Simulation summary

a mean-field microkinetic model on optB88-vdW//rev-vdW-DF2 (worse than guessing on published processes) gives thermal ALD of Rh on Rh(111) using Rh(Me-amd)(CO)2 and Si2H6 (doses: 10 Pa for 2 s then 100 Pa for 10 s, with 5 s purges, Me-amd: N,N'-dimethylacetamidinate) (remark: this model missed its lab check; the model has no sink for the precursor's carbon, so any that stays limits growth; no growth of Rh, with solid Si favoured; that may be false, as this functional puts deposition too far uphill) a net GPC (Rh, 100 °C) of 0.010 atoms/nm² and a net GPC (Rh, 200 °C) of 0.029 atoms/nm².